We ran HLE17 on SbB$_{3}$P$_{3}$As [Cm, monoclinic] (constrained to the AlB$_{3}$P$_{3}$As lattice) and found that its calculated bandgap is 0.0 eV. We ran DFT-r2SCAN on InB$_{2}$N$_{3}$ [P6$_{3}$/m, hexagonal] (under 2 GPa pressure) and found that its calculated bandgap is 2.2 eV. We ran DFT-HSE06 on SrTaBr7 [P21/m] (remark: doubtful: the cells may differ in a second way, such as a distortion that only some of them made, so their differences needn't come from the stated change) and found that its calculated bandgap is 2.3 eV. We ran HISS on Ag$_{5}$Sr [F$\bar{4}$3m, cubic] and found that its calculated bandgap is 0.0 eV. When ZnCaAsI [R$\bar{3}$m, rhombohedral] is calculated with HSE06+D3(BJ), the calculated bandgap is 1.5 eV. When Nb$_{6}$TiC$_{2}$N$_{5}$ [Imm2, orthorhombic] is calculated with DFT-HSE06, the calculated bandgap is 0.0 eV. When SnCdCu$_{2}$S$_{2}$Se$_{2}$ [C2, monoclinic] is calculated with DFT-r2SCAN (remark: doubtful: the gap is so narrow that the bands may be crossed or inverted), the calculated bandgap is 0.1 eV. When Al$_{4}$CO$_{4}$ [Cmc2$_{1}$, orthorhombic] is calculated with SCAN, the calculated bandgap is 4.3 eV. We ran PBEsol+DMFT on TiRe2S4Se2 [P3m1] and found that its calculated bandgap is 0.0 eV. We ran DFT-PBEsol on Pb$_{7}$Se$_{3}$Te$_{4}$ [R$\bar{3}$m, rhombohedral] and found that its calculated bandgap is 0.4 eV. When Ni$_{3}$Si [Pm$\bar{3}$m, cubic] ((110) in-plane biaxial strain of +2%) is calculated with DFT-HSE06, the calculated bandgap is 0.0 eV. Experimentally, unstrained Ni3Si (Pm-3m) has a band gap of 0 eV (metallic, no gap). When Pt$_{3}$Sr$_{4}$P [Pmm2, orthorhombic] is calculated with DFT-HSE06, the calculated bandgap is 0.0 eV. When Ta5WRu4 [P4/mmm] is calculated with DFT-PBEsol, the calculated bandgap is 0.0 eV. When La2SiO2 [I4/mmm] is calculated with HISS+SOC, the calculated bandgap is 0.0 eV. When AlCuNi$_{2}$ [P4/mmm, tetragonal] is calculated with HISS, the calculated bandgap is 0.0 eV. When NbTaN$_{2}$ [Pmma, orthorhombic] is calculated with DFT-HSE06, the calculated bandgap is 0.0 eV. When high tridymite (SiO$_{2}$) is calculated with DFT-PBEsol, the calculated bandgap is 5.4 eV. Experiment gives SiO2 (phase not stated) a band gap of 8.8 eV. When MnMg$_{7}$O$_{8}$ [P4/mmm, tetragonal] (uniaxial strain ε = +1% along [110]) is calculated with LDA+U, the calculated bandgap is 1.0 eV. We ran HSE06+D3(BJ) on Ta$_{4}$Sn$_{4}$TeSe$_{3}$ [I4mm, tetragonal] ((001) in-plane biaxial strain of +1%) and found that its calculated bandgap is 0.0 eV. We ran DFT-HSE06 on MnCdSSe [Pmm2, orthorhombic] (AFM, alternating (110) planes) and found that its calculated bandgap is 2.3 eV. We ran DFT (LDA) on Ti2SSeTe2 [R3m] (remark: doubtful: the gap is so narrow that the bands may be crossed or inverted) and found that its calculated bandgap is 0.1 eV. When TiTl$_{2}$FCl$_{4}$ [P4/mmm, tetragonal] is calculated with DFT (LDA), the calculated bandgap is 0.0 eV. We ran DD-RSH-CAM on C$_{26}$H$_{18}$N$_{4}$Ni [Cmc2$_{1}$, orthorhombic] (under 3 GPa pressure) and found that its calculated bandgap is 2.6 eV. We ran DFT-r2SCAN on AuCdGa2 [Cmcm] and found that its calculated bandgap is 0.0 eV.